Calculated properties

r2SCAN predicts that a dilute Ru solute in SrAl4 (I4/mmm) (remark: it replaces Al; with a chemical potential of -0.2 eV for the replaced atom) has a solution energy referenced to the solute's elemental chemical potential of -0.94 eV.
r2SCAN predicts that a dilute Si impurity in Ni3Sn-type Mn3Sn (remark: it replaces Sn; with a chemical potential of -0.16 eV for the replaced atom) has a solution energy referenced to the solute's elemental chemical potential of -0.25 eV.
r2SCAN predicts that a dilute Se impurity in Ni4GeSi3 (P21/m, No. 11) (remark: it replaces Ge; with a chemical potential of 0.0 eV for the replaced atom) has a solution energy referenced to the solute's elemental chemical potential of 0.89 eV.
r2SCAN gives a dilute Sb solute in Sr11In7 (Fm-3m) (remark: it replaces In; with a chemical potential of -0.97 eV for the replaced atom) a solution energy referenced to the solute's elemental chemical potential of -2.85 eV.
r2SCAN gives a dilute As impurity in ζ-Fe2N-type W2C (remark: it replaces W; with a chemical potential of 0.0 eV for the replaced atom) a solution energy referenced to the solute's elemental chemical potential of 3.75 eV.
r2SCAN gives a dilute Si impurity in LaRu2As2 (I4/mmm, No. 139) (remark: it replaces As; with a chemical potential of -0.68 eV for the replaced atom) a solution energy referenced to the solute's elemental chemical potential of -1.09 eV.
r2SCAN gives a dilute Te impurity in inverse perovskite Sc3InN (remark: it replaces In; with a chemical potential of -1.95 eV for the replaced atom) a solution energy referenced to the solute's elemental chemical potential of -1.29 eV.
r2SCAN gives a dilute Sr solute in L10 MnIr (P4/mmm) (remark: it replaces Mn; with a chemical potential of -0.91 eV for the replaced atom) a solution energy referenced to the solute's elemental chemical potential of 3.86 eV.
r2SCAN gives a dilute Cu solute in Ta3S2 (Aem2) (remark: it replaces S; with a chemical potential of -2.18 eV for the replaced atom) a solution energy referenced to the solute's elemental chemical potential of 1.50 eV.
r2SCAN gives a dilute Al impurity in BaAu2 (P6/mmm, No. 191) (remark: it replaces Au; with a chemical potential of -0.87 eV for the replaced atom) a solution energy referenced to the solute's elemental chemical potential of -0.16 eV.
r2SCAN gives a dilute Fe impurity in L12 TiAl3 (remark: it replaces Al; with a chemical potential of -0.22 eV for the replaced atom) a solution energy referenced to the solute's elemental chemical potential of -0.65 eV.
r2SCAN predicts that a dilute Mg dopant on a Ti site in Ti3B4 (Immm, No. 71) (remark: with a chemical potential of -0.26 eV for the replaced atom) has a solution energy referenced to the solute's elemental chemical potential of 2.43 eV.
r2SCAN gives a dilute Sb solute in eta-AuSn4 (Ccce) (remark: it replaces Sn; with a chemical potential of 0.0 eV for the replaced atom) a solution energy referenced to the solute's elemental chemical potential of 0.16 eV.
r2SCAN gives a dilute Cu solute in Sr2Cr3As2O2 (I4/mmm) (remark: it replaces Cr; with a chemical potential of -0.24 eV for the replaced atom) a solution energy referenced to the solute's elemental chemical potential of 0.02 eV.
r2SCAN predicts that a dilute Si impurity in rock-salt TaC (Fm-3m, No. 225) (remark: it replaces Ta; with a chemical potential of -1.38 eV for the replaced atom) has a solution energy referenced to the solute's elemental chemical potential of 1.97 eV.
r2SCAN predicts that a dilute Fe impurity in Cr2As (P-62m, No. 189) (remark: it replaces Cr; with a chemical potential of 0.0 eV for the replaced atom) has a solution energy referenced to the solute's elemental chemical potential of 0.32 eV.
r2SCAN predicts that a dilute Cu impurity in Pd4S (P-421c, No. 114) (remark: it replaces Pd; with a chemical potential of -0.01 eV for the replaced atom) has a solution energy referenced to the solute's elemental chemical potential of 0.10 eV.
r2SCAN gives a dilute Si impurity in awaruite (FeNi3) (remark: it replaces Fe; with a chemical potential of -0.51 eV for the replaced atom) a solution energy referenced to the solute's elemental chemical potential of -1.43 eV.
r2SCAN predicts that a dilute O solute on C's site in GdRu2SiC (Cmcm) (remark: with a chemical potential of -0.57 eV for the replaced atom) has a solution energy referenced to the solute's elemental chemical potential of -2.94 eV.
r2SCAN gives a dilute As solute in WCo3 (P-6m2) (remark: it replaces W; Another defect let the crystal relax to a form that is 4 meV per atom lower, so the crystal may be unstable, though in a metal so small a gain may come from the sampling of k-points; with a chemical potential of 0.0 eV for the replaced atom) a solution energy referenced to the solute's elemental chemical potential of -1.81 eV.
r2SCAN predicts that a dilute Cu impurity in NbAs (I41md, No. 109) (remark: it replaces Nb; with a chemical potential of -1.35 eV for the replaced atom) has a solution energy referenced to the solute's elemental chemical potential of 2.15 eV.
r2SCAN predicts that a dilute Mn impurity in L12 Ni3Pt (Pm-3m, No. 221) (remark: it replaces Ni; with a chemical potential of -0.05 eV for the replaced atom) has a solution energy referenced to the solute's elemental chemical potential of -0.98 eV.
r2SCAN predicts that a dilute Cr impurity in AlB2-type TaB2 (remark: it replaces Ta; with a chemical potential of -1.32 eV for the replaced atom) has a solution energy referenced to the solute's elemental chemical potential of -0.63 eV.
r2SCAN predicts that a dilute Cu impurity in Y4C5 (Pbam, No. 55) (remark: it replaces C; with a chemical potential of -0.58 eV for the replaced atom) has a solution energy referenced to the solute's elemental chemical potential of 1.59 eV.
r2SCAN gives a dilute P impurity in Zr4Fe2N (Fd-3m, No. 227) (remark: it replaces Fe; with a chemical potential of -0.3 eV for the replaced atom) a solution energy referenced to the solute's elemental chemical potential of -3.01 eV.
r2SCAN predicts that a dilute Si impurity in TbRhZn (Pnma, No. 62) (remark: it replaces Zn; with a chemical potential of -0.47 eV for the replaced atom) has a solution energy referenced to the solute's elemental chemical potential of -1.15 eV.
r2SCAN gives a dilute Zn impurity in Ba2Ir3O9 (I23, No. 197) (remark: it replaces Ir; with a chemical potential of -0.7 eV for the replaced atom) a solution energy referenced to the solute's elemental chemical potential of -0.76 eV.
r2SCAN gives a dilute Si solute in YbPdIn2 (Cmcm) (remark: it replaces In; with a chemical potential of -0.42 eV for the replaced atom) a solution energy referenced to the solute's elemental chemical potential of 0.04 eV.
r2SCAN gives a dilute Ca impurity in B20 CoSi (P213, No. 198) (remark: it replaces Si; with a chemical potential of -0.96 eV for the replaced atom) a solution energy referenced to the solute's elemental chemical potential of 3.14 eV.
r2SCAN gives a dilute Ta solute in Zr2Ga3 (Fdd2) (remark: it replaces Zr; with a chemical potential of -1.01 eV for the replaced atom) a solution energy referenced to the solute's elemental chemical potential of 0.08 eV.
r2SCAN predicts that a dilute Cu solute in TiV3N4 (Pm-3m) (remark: it replaces V; with a chemical potential of -1.68 eV for the replaced atom) has a solution energy referenced to the solute's elemental chemical potential of 1.79 eV.
r2SCAN predicts that a dilute As impurity in ScGe2 (Cmcm, No. 63) (remark: it replaces Ge; with a chemical potential of 0.0 eV for the replaced atom) has a solution energy referenced to the solute's elemental chemical potential of -0.62 eV.